With r2SCAN+rVV10, we obtain for wurtzite CdTe (P63mc) a density of 5.75 g/cm³, an energy above competing phases of -285 meV/atom and a cohesive energy of 2.43 eV/atom. Experimentally, CdTe (P63mc) has a density of 5.9 g/cm³ (wurtzite, 300 K). Experimentally, CdTe (F-43m) has a cohesive energy of 2.2 eV per atom. With r2SCAN, we obtain for Ba2BeN2 (I4/mmm) a density of 5.06 g/cm³, an energy above competing phases of 30 meV/atom and a cohesive energy of 4.35 eV/atom.